| compound | space group | system | method | result |
|---|---|---|---|---|
| CaGe2S3 | I4/mmm | - | WC | hole mass (harmonic mean over directions) 0.102 m_e |
| Ti2RuNiBi2 | I-42d | +1.6% biaxial strain in the (001) plane, other dimensions held | PBEsol | hole mass (harmonic mean over directions) 0.695 m_e; energy relative to the unstrained cell 8.774 meV/atom; mean in-plane stress, positive in tension 4.455 GPa |
| Mg2HgCdSe4 | P3m1 | - | r²SCAN | hole mass (harmonic mean over directions) 0.322 m_e; shear modulus (Hill average) 15.60 GPa; Young's modulus (Hill average) 42.42 GPa; elastic constant C11 72.61 GPa; elastic constant C12 42.73 GPa |
| ordered RbTe0.75Se0.25 | Pm | - | TASK | hole mass (harmonic mean over directions) 0.812 m_e; median energy of the optical transitions 6.736 eV |